DFT results

Formula, Space group, System, Functional, Result
CdPt3O6, Cmmm, temperature: 300, r2SCAN, "lattice thermal conductivity along the most conductive direction at 300 K (BTE, r2SCAN) 51.91 W/(m·K); isotropic average of the lattice thermal conductivity tensor at 300 K without isotopic disorder (phonon Boltzmann equation, r2SCAN meta-GGA) 42.71 W/(m·K); four-phonon scattering rate of heat-carrying phonons normalized to their total rate at 300 K (Boltzmann equation, r2SCAN functional) 6.0 %; phonon mean free path at 50% cumulative lattice thermal conductivity at 300 K (BTE, r2SCAN) 169.0 nm; κ_lat along the a axis at 300 K from the phonon Boltzmann equation in r2SCAN 39.74 W/(m·K); b-axis κl at T = 300 K obtained by solving the BTE with the r²SCAN functional 33.18 W/(m·K)"
lithium calcium germanate (Li₂CaGeO₄), No. 121, -, r2SCAN, "lattice thermal conductivity along the most conductive direction at 300 K (BTE, r2SCAN) 8.77 W/(m·K)"
NaAlTe₂, No. 140, -, r2SCAN+rVV10, "lattice thermal conductivity along the most conductive direction at 300 K (BTE, r2SCAN) 2.01 W/(m·K)"
yttrium(III) telluride (Y₂Te₃), No. 70, -, r2SCAN, "lattice thermal conductivity along the most conductive direction at 300 K (BTE, r2SCAN) 2.78 W/(m·K)"
chalcopyrite magnesium silicon arsenide, -, -, r2SCAN+rVV10, "lattice thermal conductivity along the most conductive direction at 300 K (BTE, r2SCAN) 19.82 W/(m·K)"
NaSb₃O₄Cl₂, No. 38, -, r2SCAN+rVV10, "lattice thermal conductivity along the most conductive direction at 300 K (BTE, r2SCAN) 4.12 W/(m·K)"
AgGaSnSe₄, No. 82, -, r2SCAN+rVV10, "lattice thermal conductivity along the most conductive direction at 300 K (BTE, r2SCAN) 2.28 W/(m·K)"
CsTlCaO₃, No. 15, temperature: 300, r2SCAN, "lattice thermal conductivity along the most conductive direction at 300 K (BTE, r2SCAN) 3.87 W/(m·K); isotropic average of the lattice thermal conductivity tensor at 300 K without isotopic disorder (phonon Boltzmann equation, r2SCAN meta-GGA) 3.55 W/(m·K); four-phonon scattering rate of heat-carrying phonons normalized to their total rate at 300 K (Boltzmann equation, r2SCAN functional) 12.8 %; phonon mean free path at 50% cumulative lattice thermal conductivity at 300 K (BTE, r2SCAN) 27.3 nm; κ_lat along the a axis at 300 K from the phonon Boltzmann equation in r2SCAN 3.43 W/(m·K); b-axis κl at T = 300 K obtained by solving the BTE with the r²SCAN functional 3.38 W/(m·K)"